Computed values

F-43m GaSb(110) with a P63/mmc Ti3Al(10-10) overlayer
functional: r2SCAN+rVV10 with HSE06 band edges
remark: this method failed a lab check: a barrier's change between two metals on one substrate
electron barrier: 0.459 eV
hole barrier: 0.155 eV

I4/mmm In(101) on I-42d CuAlS2(101)
functional: r2SCAN+rVV10 with HSE06 band edges
remark: this method failed a lab check: a barrier's change between two metals on one substrate
electron barrier: 1.40 eV
hole barrier: 1.74 eV

Pm-3m ScF3(100) with a P63/mmc Tm(10-10) overlayer
functional: r2SCAN+rVV10 with HSE06 band edges
remark: this method failed a lab check: a barrier's change between two metals on one substrate; 4f levels left out
electron barrier: 1.23 eV
hole barrier: 7.56 eV

CaSi/Cd2SeTe(110) interface
functional: r2SCAN with HSE06 band edges
remark: this method failed a lab check: a barrier's change between two contacts on one III–V crystal; this method failed a lab check: a barrier's change between two nitrides or other such compounds on Si or Ge
electron barrier: -0.613 eV
hole barrier: 1.71 eV

P63/mmc PtSb(10-10) on Amm2 BaTiO3(010)
functional: r2SCAN+rVV10 with HSE06 band edges
remark: this method failed a lab check: a barrier's change between two metals on one substrate
electron barrier: 0.619 eV
hole barrier: 2.90 eV

Ir(001) in contact with rutile-structured SnO2(110)
functional: r2SCAN+rVV10 with HSE06 band edges
electron barrier: 0.0392 eV

Fm-3m Yb(100) on Fm-3m MgS(100)
functional: r2SCAN+rVV10 with HSE06 band edges
remark: this method failed a lab check: a barrier's change between two metals on one substrate
electron barrier: 0.671 eV
hole barrier: 3.16 eV

I4/mmm Ba4Sb2O(001) with a P42/n Nb3Si(100) overlayer
functional: r2SCAN+rVV10 with HSE06 band edges
remark: this method failed a lab check: a barrier's change between two metals on one substrate
electron barrier: 0.180 eV
hole barrier: 0.776 eV

Ru(11-20)/monolayer WSe2 contact
functional: r2SCAN+rVV10 with HSE06 band edges
remark: this method failed a lab check: a barrier's change between two contacts, against spectra
electron barrier: 0.873 eV
hole barrier: 0.877 eV

Pm-3m HfRu(100) on F-43m BN(100), fit 2
functional: r2SCAN+rVV10 with HSE06 band edges
remark: this method failed a lab check: a barrier's change between two metals on one substrate
electron barrier: 2.87 eV
hole barrier: 2.93 eV

Fm-3m Li2Te(111) with a Fm-3m Pt(111) overlayer
functional: r2SCAN+rVV10 with HSE06 band edges
remark: this method failed a lab check: a barrier's change between two metals on one substrate
electron barrier: 1.26 eV
hole barrier: 1.66 eV

Pnma MoO3(100) with a Cmcm YGe3(021) overlayer
functional: r2SCAN+rVV10 with HSE06 band edges
remark: this method failed a lab check: a barrier's change between two metals on one substrate
electron barrier: 0.261 eV
hole barrier: 2.94 eV